Relaxed structures from a DFT study of S on Ru's site at the top of the slip by 1/3[1-100] on (0001) in Ru (P63/mmc)

They can include metastable forms and reference structures, such as a clean host or a free molecule. Learned potentials proposed many of the starting structures, and made any amorphous part.

A guest at one site (Ru119S), relaxed in r2SCAN with the slip held:
120
Lattice="8.1128 -4.6839 0 0 9.3679 0 0 0.8743 21.4274" pbc="T T T"
Ru 5.411 -1.547 0.995
Ru 8.101 -1.498 0.987
Ru 4.089 0.793 0.985
Ru 6.755 0.785 0.994
Ru 5.406 3.137 0.995
Ru 8.089 3.121 0.992
Ru 2.716 3.186 0.987
Ru 1.352 5.49 0.995
Ru 4.063 5.469 0.994
Ru 6.728 5.477 0.985
Ru 2.728 7.805 0.992
S 1.352 0.569 1.363
Ru 8.099 -3.111 3.141
Ru 4.063 -0.773 3.147
Ru 6.755 -0.784 3.149
Ru 2.718 1.573 3.141
Ru 5.411 1.57 3.15
Ru 1.352 3.916 3.136
Ru 4.062 3.9 3.149
Ru 6.754 3.911 3.147
Ru 5.406 6.254 3.15
Ru 0 6.245 3.153
Ru 2.705 6.245 3.153
Ru 1.352 8.528 3.201
Ru 5.407 -1.557 5.268
Ru 1.352 0.783 5.268
Ru 4.053 0.78 5.265
Ru 6.76 0.776 5.267
Ru 0.005 3.128 5.26
Ru 2.699 3.128 5.26
Ru 5.41 3.126 5.268
Ru 8.099 3.116 5.289
Ru 1.352 5.467 5.264
Ru 4.057 5.46 5.267
Ru 6.764 5.464 5.265
Ru 2.719 7.8 5.289
Ru 4.058 -0.771 7.378
Ru 6.759 -0.787 7.366
Ru 0 1.571 7.369
Ru 2.704 1.571 7.369
Ru 5.409 1.555 7.364
Ru 8.11 1.554 7.373
Ru 1.352 3.905 7.362
Ru 4.058 3.897 7.366
Ru 6.759 3.913 7.378
Ru 2.707 6.238 7.373
Ru 5.408 6.239 7.364
Ru 1.352 8.585 7.375
Ru 6.759 -3.03 9.668
Ru 2.701 -0.688 9.675
Ru 5.416 -0.687 9.672
Ru 8.11 -0.688 9.667
Ru 1.352 1.646 9.675
Ru 4.058 1.654 9.668
Ru 6.76 1.66 9.674
Ru 2.707 3.996 9.667
Ru 5.401 3.997 9.672
Ru 1.352 6.343 9.67
Ru 4.057 6.344 9.674
Ru 0.004 8.68 9.675
Ru 5.41 -2.249 11.774
Ru 1.352 0.093 11.776
Ru 4.057 0.094 11.775
Ru 6.764 0.094 11.773
Ru 0.001 2.436 11.769
Ru 2.703 2.436 11.769
Ru 5.407 2.435 11.774
Ru 1.352 4.778 11.772
Ru 4.054 4.777 11.773
Ru 6.76 4.778 11.775
Ru 0 7.119 11.775
Ru 2.704 7.119 11.775
Ru 6.763 -3.03 13.887
Ru 2.706 -0.687 13.888
Ru 5.407 -0.686 13.889
Ru 1.352 1.656 13.904
Ru 4.054 1.654 13.887
Ru 6.76 1.655 13.892
Ru 0.003 3.997 13.886
Ru 2.702 3.997 13.886
Ru 5.41 3.998 13.889
Ru 8.111 3.997 13.888
Ru 1.352 6.336 13.89
Ru 4.057 6.339 13.892
Ru 5.409 -2.249 16.032
Ru 1.352 0.091 16.03
Ru 4.054 0.097 16.043
Ru 6.76 0.093 16.032
Ru 0 2.437 16.033
Ru 2.704 2.437 16.033
Ru 5.409 2.435 16.032
Ru 1.352 4.778 16.042
Ru 4.057 4.777 16.032
Ru 6.763 4.781 16.043
Ru 0 7.117 16.033
Ru 2.704 7.117 16.033
Ru 6.763 -3.029 18.163
Ru 2.707 -0.687 18.161
Ru 5.406 -0.685 18.166
Ru 1.352 1.656 18.177
Ru 4.054 1.655 18.163
Ru 6.761 1.654 18.164
Ru 0.002 3.996 18.165
Ru 2.703 3.996 18.165
Ru 5.411 3.999 18.166
Ru 8.11 3.997 18.161
Ru 1.352 6.338 18.169
Ru 4.056 6.338 18.164
Ru 5.403 -2.246 20.281
Ru 1.352 0.093 20.251
Ru 4.047 0.1 20.291
Ru 6.753 0.092 20.281
Ru 0.011 2.438 20.268
Ru 2.693 2.438 20.268
Ru 5.414 2.438 20.281
Ru 8.111 2.431 20.283
Ru 1.352 4.769 20.292
Ru 4.064 4.776 20.281
Ru 6.77 4.784 20.291
Ru 2.706 7.115 20.283

A guest at one site (Ru119S), relaxed in r2SCAN with the slip held:
120
Lattice="8.1128 -4.6839 0 0 9.3679 0 0 0.8743 21.4274" pbc="T T T"
Ru 5.413 -1.569 0.992
Ru 1.351 0.791 0.965
Ru 4.058 0.791 0.965
Ru 6.762 0.776 0.986
Ru 0.006 3.119 0.999
Ru 2.704 3.112 0.985
Ru 5.402 3.119 0.999
Ru 8.109 3.115 0.992
Ru 1.355 5.472 0.986
Ru 4.054 5.472 0.986
Ru 6.759 5.46 0.986
Ru 2.704 7.813 0.992
Ru 8.069 -3.086 3.136
Ru 4.065 -0.784 3.132
Ru 6.755 -0.755 3.139
Ru 5.452 1.598 3.136
Ru 8.11 1.563 3.144
Ru 6.767 3.929 3.139
Ru 1.329 3.955 3.125
Ru 4.079 3.955 3.125
Ru 5.412 6.247 3.144
Ru 2.704 6.268 3.139
Ru 1.344 8.584 3.132
S 2.704 1.312 3.541
Ru 2.704 3.122 5.235
Ru 5.412 -1.561 5.271
Ru 8.111 -1.546 5.257
Ru 1.31 0.758 5.309
Ru 4.098 0.758 5.309
Ru 6.758 0.781 5.275
Ru 5.411 3.137 5.257
Ru 8.109 3.123 5.271
Ru 1.359 5.474 5.263
Ru 4.049 5.474 5.263
Ru 6.764 5.465 5.275
Ru 2.704 7.805 5.268
Ru 8.097 -3.104 7.393
Ru 4.062 -0.797 7.394
Ru 6.757 -0.787 7.365
Ru 2.704 1.581 7.375
Ru 5.424 1.58 7.393
Ru 1.362 3.905 7.352
Ru 4.046 3.905 7.352
Ru 6.764 3.897 7.365
Ru 0.001 6.237 7.373
Ru 2.704 6.246 7.369
Ru 5.408 6.237 7.373
Ru 1.347 8.571 7.394
Ru 6.752 -3.029 9.678
Ru 2.704 -0.691 9.684
Ru 5.414 -0.679 9.677
Ru 1.354 1.647 9.674
Ru 4.054 1.647 9.674
Ru 6.769 1.655 9.678
Ru 0.004 3.993 9.669
Ru 2.704 3.998 9.665
Ru 5.404 3.993 9.669
Ru 8.107 4.005 9.677
Ru 1.352 6.345 9.671
Ru 4.056 6.345 9.671
Ru 5.408 -2.247 11.778
Ru 1.352 0.093 11.78
Ru 4.056 0.093 11.78
Ru 6.767 0.093 11.778
Ru 0.001 2.435 11.775
Ru 2.704 2.436 11.776
Ru 5.407 2.435 11.775
Ru 1.353 4.777 11.771
Ru 4.056 4.777 11.771
Ru 6.755 4.777 11.778
Ru 0 7.121 11.778
Ru 2.704 7.12 11.78
Ru 6.762 -3.028 13.892
Ru 2.704 -0.687 13.898
Ru 5.409 -0.687 13.895
Ru 1.353 1.656 13.892
Ru 4.055 1.656 13.892
Ru 6.76 1.656 13.892
Ru 0.002 3.996 13.894
Ru 2.704 3.998 13.889
Ru 5.406 3.996 13.894
Ru 1.351 6.338 13.893
Ru 4.057 6.338 13.893
Ru -0.001 8.681 13.895
Ru 5.409 -2.249 16.039
Ru 1.352 0.093 16.034
Ru 4.057 0.093 16.034
Ru 6.763 0.093 16.038
Ru 0.001 2.436 16.034
Ru 2.704 2.436 16.049
Ru 5.408 2.436 16.034
Ru 1.352 4.778 16.032
Ru 4.056 4.778 16.032
Ru 6.758 4.776 16.038
Ru -0.001 7.119 16.039
Ru 2.704 7.121 16.038
Ru 6.761 -3.029 18.166
Ru 2.704 -0.684 18.173
Ru 5.409 -0.687 18.168
Ru 1.352 1.655 18.165
Ru 4.056 1.655 18.165
Ru 6.76 1.655 18.166
Ru 0.004 3.996 18.176
Ru 2.704 3.997 18.166
Ru 5.405 3.996 18.176
Ru 8.112 3.997 18.168
Ru 1.353 6.339 18.168
Ru 4.056 6.339 18.168
Ru 5.41 -2.249 20.287
Ru 1.353 0.095 20.288
Ru 4.056 0.095 20.288
Ru 6.764 0.093 20.292
Ru 0.001 2.434 20.29
Ru 2.704 2.438 20.308
Ru 5.408 2.434 20.29
Ru 8.111 2.435 20.287
Ru 1.355 4.776 20.291
Ru 4.054 4.776 20.291
Ru 6.757 4.777 20.292
Ru 2.704 7.123 20.289

A guest at one site (Ru119S), relaxed in r2SCAN with the slip held:
120
Lattice="8.1128 -4.6839 0 0 9.3679 0 0 0.8743 21.4274" pbc="T T T"
Ru 5.406 -1.562 0.984
Ru 1.352 0.777 0.99
Ru 4.067 0.769 0.97
Ru 6.76 0.782 0.983
Ru 0 3.132 0.973
Ru 2.704 3.132 0.973
Ru 5.411 3.122 0.984
Ru 8.112 3.126 0.994
Ru 1.352 5.463 0.984
Ru 4.058 5.466 0.983
Ru 6.75 5.453 0.97
Ru 2.705 7.81 0.994
Ru 8.064 -3.104 3.085
Ru 4.06 -0.796 3.138
Ru 6.756 -0.778 3.128
Ru 2.753 1.579 3.085
Ru 5.408 1.559 3.127
Ru 1.352 3.907 3.125
Ru 4.061 3.906 3.128
Ru 6.758 3.888 3.138
Ru 0.008 6.24 3.132
Ru 2.696 6.24 3.132
Ru 5.409 6.243 3.127
Ru 1.352 8.588 3.153
S 1.352 1.032 4.857
Ru 5.418 -1.583 5.254
Ru 8.107 -1.563 5.264
Ru 4.085 0.738 5.264
Ru 6.765 0.778 5.255
Ru 2.71 3.121 5.264
Ru 5.399 3.101 5.254
Ru 8.098 3.076 5.279
Ru 1.352 5.444 5.26
Ru 6.732 5.422 5.264
Ru 4.052 5.462 5.255
Ru 2.719 7.76 5.279
Ru 1.352 8.717 7.328
Ru 8.065 -3.148 7.408
Ru 4.059 -0.803 7.352
Ru 6.76 -0.765 7.354
Ru 2.752 1.536 7.408
Ru 5.403 1.554 7.364
Ru 1.352 3.87 7.367
Ru 4.058 3.919 7.354
Ru 6.758 3.881 7.352
Ru 0.025 6.236 7.384
Ru 2.679 6.236 7.384
Ru 5.414 6.238 7.364
Ru 6.777 -3.021 9.636
Ru 4.041 1.663 9.636
Ru 2.704 -0.703 9.655
Ru 5.41 -0.683 9.658
Ru 1.352 1.648 9.654
Ru 6.759 1.653 9.668
Ru 0.004 4.006 9.668
Ru 2.7 4.006 9.668
Ru 5.407 4.001 9.658
Ru 1.352 6.338 9.677
Ru 4.058 6.337 9.668
Ru 0 8.665 9.655
Ru 4.053 0.098 11.749
Ru 6.765 4.782 11.749
Ru 5.407 -2.247 11.769
Ru 1.352 0.09 11.759
Ru 6.759 0.091 11.764
Ru 0.001 2.436 11.767
Ru 2.703 2.436 11.767
Ru 5.41 2.437 11.769
Ru 8.11 2.435 11.769
Ru 1.352 4.777 11.767
Ru 4.059 4.775 11.764
Ru 2.707 7.119 11.769
Ru 6.761 -3.029 13.877
Ru 2.705 -0.686 13.883
Ru 5.406 -0.686 13.88
Ru 1.352 1.651 13.876
Ru 4.056 1.655 13.877
Ru 6.759 1.654 13.88
Ru -0.001 3.998 13.883
Ru 2.705 3.998 13.883
Ru 5.411 3.998 13.88
Ru 8.112 3.998 13.883
Ru 1.352 6.34 13.886
Ru 4.058 6.338 13.88
Ru 5.409 -2.249 16.025
Ru 1.352 0.093 16.026
Ru 4.055 0.094 16.023
Ru 6.76 0.093 16.022
Ru 0 2.435 16.025
Ru 2.704 2.435 16.025
Ru 5.408 2.435 16.025
Ru 8.111 2.437 16.028
Ru 1.352 4.778 16.025
Ru 4.057 4.777 16.022
Ru 6.762 4.778 16.023
Ru 2.706 7.121 16.028
Ru 6.762 -3.031 18.155
Ru 2.703 -0.686 18.159
Ru 5.407 -0.687 18.156
Ru 8.112 -0.688 18.157
Ru 1.352 1.656 18.157
Ru 4.055 1.653 18.155
Ru 6.76 1.656 18.159
Ru 2.705 3.996 18.157
Ru 5.41 3.997 18.156
Ru 1.352 6.339 18.156
Ru 4.057 6.34 18.159
Ru 0.001 8.682 18.159
Ru 5.408 -2.248 20.28
Ru 1.352 0.093 20.285
Ru 4.053 0.09 20.278
Ru 6.759 0.095 20.276
Ru 0 2.435 20.28
Ru 2.704 2.435 20.28
Ru 5.409 2.436 20.28
Ru 1.352 4.779 20.273
Ru 4.058 4.779 20.276
Ru 6.764 4.774 20.278
Ru 0.001 7.121 20.283
Ru 2.704 7.121 20.283

A guest at one site (Ru119S), relaxed in r2SCAN with the slip held:
120
Lattice="8.1128 -4.6839 0 0 9.3679 0 0 0.8743 21.4274" pbc="T T T"
Ru 5.407 -1.56 0.997
Ru 8.11 -1.565 1
Ru 1.354 0.778 1.002
Ru 4.055 0.778 1.002
Ru 6.759 0.779 1
Ru 2.704 3.124 0.992
Ru 5.412 3.119 1
Ru 1.352 5.469 0.997
Ru 4.056 5.469 0.997
Ru 6.762 5.463 1
Ru 0.002 7.808 0.997
Ru 2.704 7.81 1.007
Ru 6.763 -0.788 3.141
Ru 0.009 1.555 3.144
Ru 5.4 1.555 3.144
Ru 1.34 3.907 3.117
Ru 4.068 3.907 3.117
Ru 6.759 3.896 3.141
Ru 0.002 6.249 3.139
Ru 5.407 6.249 3.139
Ru 2.704 6.25 3.143
Ru 4.049 -0.775 3.154
Ru 2.704 1.558 3.153
Ru 1.359 8.593 3.154
Ru 5.405 -1.554 5.25
Ru 6.768 0.771 5.249
Ru 2.704 3.172 5.193
Ru 6.754 5.455 5.249
Ru 0.003 7.814 5.25
Ru 1.366 0.777 5.316
Ru 4.043 0.777 5.316
Ru 0.005 3.112 5.262
Ru 5.403 3.112 5.262
Ru 1.348 5.458 5.251
Ru 4.06 5.458 5.251
Ru 2.704 7.806 5.28
S 2.704 1.899 7.22
Ru 8.103 1.569 7.341
Ru 5.418 6.253 7.341
Ru 8.004 -3.144 7.362
Ru 4.073 -0.872 7.43
Ru 6.761 -0.813 7.358
Ru 5.517 1.54 7.362
Ru 1.33 3.894 7.4
Ru 4.078 3.894 7.4
Ru 6.76 3.871 7.358
Ru 2.704 6.206 7.352
Ru 1.335 8.496 7.43
Ru 1.37 1.651 9.604
Ru 4.039 1.651 9.604
Ru 6.739 -3.031 9.678
Ru 2.704 -0.711 9.687
Ru 5.423 -0.679 9.683
Ru 8.102 -0.681 9.676
Ru 6.782 1.653 9.678
Ru 2.704 4.014 9.696
Ru 5.42 4.003 9.676
Ru 8.098 4.005 9.683
Ru 1.343 6.334 9.664
Ru 4.066 6.334 9.664
Ru 0.019 2.425 11.734
Ru 5.39 2.425 11.734
Ru 5.408 -2.246 11.777
Ru 1.358 0.102 11.773
Ru 4.05 0.102 11.773
Ru 6.763 0.097 11.787
Ru 2.704 2.431 11.758
Ru 1.349 4.779 11.781
Ru 4.06 4.779 11.781
Ru 6.759 4.78 11.787
Ru 0.001 7.122 11.777
Ru 2.704 7.117 11.77
Ru 6.764 -3.025 13.888
Ru 2.704 -0.688 13.897
Ru 5.406 -0.684 13.888
Ru 1.357 1.656 13.893
Ru 4.052 1.656 13.893
Ru 6.758 1.659 13.888
Ru 0.001 3.991 13.889
Ru 2.704 3.991 13.888
Ru 5.408 3.991 13.889
Ru 1.353 6.341 13.892
Ru 4.056 6.341 13.892
Ru 0.003 8.683 13.888
Ru 5.409 -2.247 16.036
Ru 1.351 0.093 16.037
Ru 4.058 0.093 16.037
Ru 6.76 0.092 16.033
Ru 0 2.435 16.031
Ru 2.704 2.437 16.037
Ru 5.409 2.435 16.031
Ru 1.35 4.778 16.035
Ru 4.058 4.778 16.035
Ru 6.761 4.776 16.033
Ru -0.001 7.121 16.036
Ru 2.704 7.119 16.037
Ru 6.762 -3.029 18.17
Ru 2.704 -0.686 18.17
Ru 5.408 -0.686 18.167
Ru 1.353 1.655 18.167
Ru 4.056 1.655 18.167
Ru 6.76 1.655 18.17
Ru 0 3.996 18.168
Ru 2.704 3.997 18.159
Ru 5.408 3.996 18.168
Ru 1.351 6.338 18.168
Ru 4.058 6.338 18.168
Ru 0.001 8.682 18.167
Ru 5.409 -2.247 20.294
Ru 1.353 0.093 20.294
Ru 4.056 0.093 20.294
Ru 6.762 0.092 20.293
Ru 0.003 2.435 20.289
Ru 2.704 2.438 20.304
Ru 5.406 2.435 20.289
Ru 8.112 2.437 20.294
Ru 1.352 4.776 20.292
Ru 4.056 4.776 20.292
Ru 6.759 4.776 20.293
Ru 2.704 7.122 20.286

A guest at one site (Ru119S), relaxed in r2SCAN with the slip held:
120
Lattice="8.1128 -4.6839 0 0 9.3679 0 0 0.8743 21.4274" pbc="T T T"
Ru 5.405 -1.56 1.004
Ru 1.352 0.778 1.006
Ru 4.064 0.771 1.017
Ru 6.761 0.782 1.004
Ru 0.003 3.132 1.012
Ru 2.702 3.132 1.012
Ru 5.412 3.124 1.004
Ru 8.108 3.124 1.001
Ru 1.352 5.463 1.005
Ru 4.057 5.465 1.004
Ru 6.754 5.455 1.017
Ru 2.709 7.808 1.001
Ru 8.112 -3.122 3.149
Ru 6.759 -0.779 3.147
Ru 2.705 1.562 3.149
Ru 5.409 1.561 3.148
Ru 4.059 3.905 3.147
Ru 0 6.246 3.145
Ru 2.704 6.246 3.145
Ru 5.408 6.245 3.148
Ru 1.352 8.585 3.15
Ru 4.053 -0.783 3.152
Ru 1.352 3.905 3.153
Ru 6.764 3.901 3.152
Ru 5.408 -1.561 5.265
Ru 8.111 -1.56 5.262
Ru 1.352 0.783 5.264
Ru 4.055 0.779 5.267
Ru 6.761 0.782 5.263
Ru 2.706 3.124 5.262
Ru 5.409 3.122 5.265
Ru 1.352 5.464 5.267
Ru 4.056 5.466 5.263
Ru 6.762 5.463 5.267
Ru 0.002 7.805 5.266
Ru 2.702 7.805 5.266
Ru 8.11 -3.119 7.367
Ru 4.056 -0.782 7.37
Ru 6.761 -0.78 7.366
Ru 2.707 1.565 7.367
Ru 5.405 1.56 7.367
Ru 1.352 3.901 7.365
Ru 4.056 3.904 7.366
Ru 6.761 3.902 7.37
Ru 0.003 6.242 7.369
Ru 2.701 6.242 7.369
Ru 5.412 6.244 7.367
Ru 1.352 8.594 7.37
Ru 6.758 -3.031 9.665
Ru 2.7 -0.686 9.664
Ru 5.41 -0.683 9.67
Ru 8.109 -0.689 9.661
Ru 1.352 1.65 9.678
Ru 4.059 1.653 9.665
Ru 6.759 1.658 9.674
Ru 2.708 3.995 9.661
Ru 5.407 4.001 9.67
Ru 1.352 6.338 9.672
Ru 4.058 6.342 9.674
Ru 0.005 8.682 9.664
Ru 5.41 -2.248 11.768
Ru 1.352 0.092 11.773
Ru 4.054 0.096 11.778
Ru 6.761 0.094 11.769
Ru 0.002 2.434 11.768
Ru 2.703 2.434 11.768
Ru 5.407 2.436 11.768
Ru 1.352 4.778 11.774
Ru 4.056 4.778 11.769
Ru 6.763 4.779 11.778
Ru 0 7.12 11.771
Ru 2.704 7.12 11.771
Ru 6.761 -3.027 13.886
Ru 2.705 -0.685 13.889
Ru 5.407 -0.686 13.89
Ru 1.352 1.653 13.906
Ru 4.056 1.657 13.886
Ru 6.76 1.654 13.885
Ru 0.001 3.997 13.883
Ru 2.703 3.997 13.883
Ru 5.411 3.998 13.89
Ru 1.352 6.336 13.89
Ru 4.058 6.338 13.885
Ru 0 8.683 13.889
Ru 5.406 -2.245 16.025
Ru 1.352 0.103 16.01
Ru 4.049 0.099 16.038
Ru 6.757 0.098 16.03
Ru 0 2.428 15.998
Ru 2.704 2.428 15.998
Ru 5.411 2.439 16.025
Ru 1.352 4.769 16.033
Ru 4.061 4.782 16.03
Ru 6.768 4.783 16.038
Ru 0.001 7.113 16.025
Ru 2.703 7.113 16.025
Ru 6.726 -3.051 18.158
Ru 2.727 -0.723 18.156
Ru 5.413 -0.7 18.164
Ru 8.106 -0.672 18.157
Ru 4.091 1.633 18.158
Ru 6.763 1.652 18.169
Ru 2.711 4.012 18.157
Ru 5.404 3.984 18.164
Ru 8.09 3.961 18.156
Ru 1.352 6.333 18.165
Ru 4.054 6.336 18.169
S 1.352 1.778 18.599
Ru 5.409 -2.247 20.301
Ru 8.07 -2.228 20.329
Ru 1.352 0.073 20.294
Ru 4.061 0.086 20.289
Ru 6.756 0.092 20.299
Ru 5.408 2.437 20.301
Ru 2.747 2.456 20.329
Ru 1.352 4.783 20.293
Ru 4.061 4.776 20.299
Ru 6.756 4.77 20.289
Ru 0.006 7.115 20.299
Ru 2.698 7.115 20.299
